Simulation summary

Compound, Space group, System, observed, Theory, Remark, Result
Ti3Ir, #225, -, -, PBEsol+DMFT, -, maximum PM-phase persistent d-shell moment 0.672 μ_B; largest instantaneous d-shell magnetic moment 1.780 μ_B; quasiparticle mass renormalization 1.411
ordered Zr0.5Ti0.5O2, #119, -, "Zr0.5Ti0.5O2 (orthorhombic, Pbcn): density 5.06 g/cm³", r2SCAN meta-GGA, -, mass per unit volume 4.370 g/cm3; mean NN distance 1.983 angstrom; a-axis lattice constant 3.896 angstrom; lattice constant c 10.17 angstrom; average distance from the Zr site to its 6 nearest neighbors 2.080 angstrom
ordered Hf0.75Ti0.25Se1.25Te0.75, #156, -, -, BEEF-vdW, -, density of states N(E) averaged over approximately EF ± 0.4 eV 0.309 states/eV per atom
Cu3Ir4Sn2, #164, -, -, MACE-MPA-0 (machine-learned potential), -, cell volume per atom 15 Å³/atom
Sc2PbSnO6, R3, +3% biaxial strain in the (0001) plane, -, optB88-vdW, -, cell volume per atom 14 Å³/atom
Rh5Ru, #123, -, -, PET-OMAD-S (machine-learned potential), -, elastic modulus C44 205.2 GPa; Voigt-Reuss-Hill Poisson ratio ν_VRH 0.231; longitudinal wave velocity of the polycrystalline aggregate 6.478 km s⁻¹; S-wave velocity of the polycrystalline material 3.833 km s⁻¹; elastic Debye temperature θD 531.5 K
CaSi2, #212, -, "CaSi2 (C12, R-3m): formation enthalpy -151 kJ/mol (298 K)", SCAN, doubtful: it includes the strain energy of another functional's geometry, E_f -0.3 eV atom⁻¹
α-oxygen (O), -, -, -, HSE03, -, calculated energy gap 3.8 eV
K3AgZn2Se4, #8, -, -, DFT-LDA, -, cell volume per atom 25 Å³/atom
weberite-type La3TaO7, #63, -, band gap 4.6 eV (orthorhombic weberite), BLYP, -, calculated energy gap 3.5 eV
ScAs3S6, #160, -, -, HSE06+D3(BJ), -, lowest optical-branch frequency at the BZ center (negative for an imaginary mode) -28.28 1/cm
MgCd3Te4, P-43m, -, -, r2SCAN meta-GGA, -, cell volume per atom 35 Å³/atom